Task: estimate the PET-OMat-S (machine-learned potential) result for GaPd$_{6}$Te [P4/mmm, no. 123].
Answer: shear modulus (VRH average) 27.56 GPa, aggregate Young's modulus Y (VRH) 77.20 GPa, C$_{11}$ 156.0 GPa, C$_{12}$ 120.5 GPa, C$_{13}$ 113.2 GPa and C$_{33}$ 157.8 GPa

Q: What does PET-OMat-S (machine-learned potential) give for Ce2MnCuSi4 [Amm2]?
A: The shear modulus (VRH average) is 49.63 GPa, the aggregate Young's modulus Y (VRH) is 127.4 GPa, the ν$_{VRH}$ is 0.283, the longitudinal acoustic velocity (polycrystalline average) is 5.215 km/s, the transverse elastic wave velocity in the polycrystal is 2.869 km/s and the Debye temperature from elastic wave velocities is 366.0 K.

Q: What does SevenNet-0 (machine-learned potential) give for NaSc2AsO6 [R3]?
A: The shear modulus (VRH average) is 59.37 GPa, the aggregate Young's modulus Y (VRH) is 153.5 GPa, the C$_{11}$ is 231.8 GPa, the C$_{12}$ is 111.0 GPa, the C$_{13}$ is 64.77 GPa and the C$_{33}$ is 184.9 GPa.

Measurements on SrO (Fm-3m) find a shear modulus of 58.7 GPa and a transverse speed of sound of 3.43 km/s (300 K, Hill average of single-crystal elastic constants). Measurements on SrO (cubic, Fm-3m) find a Young's modulus of 143 GPa (polycrystal, 293 K, isotropic average from single-crystal data). Measurements on SrO (rock salt, Fm-3m) find a Debye temperature of 437.8 K (298 K, from elastic constants, Hill average of single-crystal elastic constants, ultrasonic pulse).
Q: What does N12 give for SrO [P6$_{3}$/mmc, no. 194]?
A: The shear modulus (VRH average) is 27.90 GPa, the aggregate Young's modulus Y (VRH) is 74.54 GPa, the relative energy (rocksalt phase = 0) is 53.44 meV per atom, the transverse elastic wave velocity in the polycrystal is 2.539 km/s and the Debye temperature from elastic wave velocities is 313.2 K.

Q: What does PET-OMat-S (machine-learned potential) give for vacancy-ordered double perovskite Cs2SnCl6 [Fm-3m]?
A: The shear modulus (VRH average) is 4.35 GPa, the aggregate Young's modulus Y (VRH) is 11.09 GPa, the C$_{11}$ is 12.83 GPa, the C$_{12}$ is 5.88 GPa, the C$_{44}$ is 5.05 GPa and the ν$_{VRH}$ is 0.275.

Task: estimate the MACE-MPA-0 (machine-learned potential) result for NbGe2 [Pnma].
Answer: shear modulus (VRH average) 96.49 GPa, aggregate Young's modulus Y (VRH) 241.6 GPa, ν$_{VRH}$ 0.252, longitudinal acoustic velocity (polycrystalline average) 6.166 km/s, transverse elastic wave velocity in the polycrystal 3.550 km/s and Debye temperature from elastic wave velocities 454.5 K

Q: What does MACE-MPA-0 (machine-learned potential) give for Hf$_{2}$FeSi [Pmmn, no. 59]?
A: The shear modulus (VRH average) is 60.58 GPa, the aggregate Young's modulus Y (VRH) is 158.2 GPa, the structural energy difference relative to the Cmcm form is -14.51 meV per atom, the ν$_{VRH}$ is 0.306, the longitudinal acoustic velocity (polycrystalline average) is 4.450 km/s and the transverse elastic wave velocity in the polycrystal is 2.353 km/s.

Task: estimate the r2SCAN result for BaPb$_{2}$Te$_{2}$Se [Immm, no. 71].
Answer: shear modulus (VRH average) 17.32 GPa, aggregate Young's modulus Y (VRH) 45.43 GPa, ν$_{VRH}$ 0.311, longitudinal acoustic velocity (polycrystalline average) 3.035 km/s and transverse elastic wave velocity in the polycrystal 1.588 km/s

Q: What does MACE-MPA-0 (machine-learned potential) give for Nb$_{5}$Mo [P-3m1, no. 164]?
A: The shear modulus (VRH average) is 33.99 GPa, the aggregate Young's modulus Y (VRH) is 96.41 GPa, the C$_{11}$ is 243.1 GPa, the C$_{12}$ is 172.4 GPa, the C$_{13}$ is 183.5 GPa and the C$_{33}$ is 211.6 GPa.

Q: What does MACE-MPA-0 (machine-learned potential) give for HfZrOsCo [F-43m, no. 216]?
A: The shear modulus (VRH average) is 69.20 GPa, the aggregate Young's modulus Y (VRH) is 184.1 GPa, the C$_{11}$ is 271.3 GPa, the C$_{12}$ is 134.8 GPa, the C$_{44}$ is 69.85 GPa and the ν$_{VRH}$ is 0.330.

Q: What does PBEsol give for BiGaCl$_{6}$ [R-3, no. 148] (on the lattice of BiAlCl6)?
A: The shear modulus (VRH average) is 18.27 GPa, the aggregate Young's modulus Y (VRH) is 46.05 GPa, the C$_{11}$ is 52.61 GPa, the C$_{12}$ is 13.63 GPa and the C$_{13}$ is 24.80 GPa.

Task: estimate the PET-OMat-S (machine-learned potential) result for Cs$_{2}$NiBrCl$_{5}$ [I4mm, no. 107].
Answer: shear modulus (VRH average) 4.15 GPa, aggregate Young's modulus Y (VRH) 11.09 GPa, C$_{11}$ 18.87 GPa, C$_{12}$ 6.06 GPa, C$_{13}$ 8.56 GPa and C$_{33}$ 17.29 GPa